Computed values

O6SiTi2 (C222)
functional: r²SCAN
theoretical band gap: 4.13 eV

Mg2STe (P3m1)
functional: HSE06+D3(BJ)
theoretical band gap: 2.35 eV

Al2GaIn2P5 (Cm), biaxial ε∥ = -1%, (010) plane
functional: GGA-PBE
theoretical band gap: 1.60 eV

wurtzite aluminum arsenide (P6_3mc)
functional: GW (G0W0@PBEsol)
theoretical band gap: 2.32 eV
lab value: AlAs (F-43m): band gap = 2.17 eV (indirect, approximate)

GeSi2Sn (P-4m2), biaxial ε∥ = +2.4%, (001) plane
functional: HSE
theoretical band gap: 0.54 eV

fluorite-type stannic oxide
functional: LDA
theoretical band gap: 0.46 eV
lab value: SnO2 (tetragonal, P42/mnm): band gap = 3.6 eV

GaPt2Sb (Pmn2_1)
functional: LDA
theoretical band gap: 0.00 eV

BaHfO6SnSr (P4/nmm)
functional: PBE0@PBE
theoretical band gap: 4.95 eV

zincblende aluminium phosphide
functional: HSE06@PBE
theoretical band gap: 2.31 eV
lab value: band gap = 2.45 eV (zincblende, 298 K, indirect)

B2GeO6Pb (R-3), (0001)-plane biaxial strain: +3%, cell clamped out of plane
functional: LDA
theoretical band gap: 3.30 eV

rutile GeO2 (P42/mnm)
functional: HSE06@PBE
theoretical band gap: 2.96 eV
lab value: band gap = 4.68 eV (rutile)

rhombohedral perovskite potassium niobium oxide, uniaxial strain ε = -0.8% along [11-20]
functional: HSE06@PBE
theoretical band gap: 4.09 eV

Hf2ZrTiSe8 (I-42m)
functional: GW (G0W0@PBE)
theoretical band gap: 1.08 eV

Mg2O3Zn (P-3m1)
functional: HSE06@PBE
theoretical band gap: 4.68 eV

Cd2S2SeZn (P3m1), biaxial ε∥ = +2.25%, (0001) plane
functional: HSE06@PBE
theoretical band gap: 1.65 eV

ScSnGeSbSe5 (P3m1), +1% biaxial strain in the (0001) plane
functional: r²SCAN0
theoretical band gap: 1.63 eV

MgCd2Se3 (P63mc)
functional: LDA
theoretical band gap: 0.74 eV

silver hydrogen fluoride (R-3m), constrained to the NaHF2 lattice
functional: r²SCANh
theoretical band gap: 2.67 eV

Al5BN6 (R3), biaxial ε∥ = +1%, (0001) plane
functional: TPSS
theoretical band gap: 4.32 eV

diantimony trioxide (Fd-3m), biaxial ε∥ = +1%, (001) plane
functional: HSE06@PBE
theoretical band gap: 4.09 eV
lab value: unstrained Sb2O3 (senarmontite, Fd-3m): band gap = 4.2 eV

Al3Pt2 (P-3m1)
functional: r²SCAN
theoretical band gap: 0.00 eV

ClH2KO (Cmcm)
functional: GGA-PBE
theoretical band gap: 5.26 eV

CdCs2FeGe6N6 (Fm-3m)
functional: HSE
theoretical band gap: 2.78 eV

GeO4Si (Cmmm)
functional: GW (G0W0@PBE)
theoretical band gap: 5.54 eV